First-principles data

compound & symmetry & method & calculated band gap [eV] \\
\hline
trigonal MgS3Zn2 & P3m1, #156 & TASK & 4.09 \\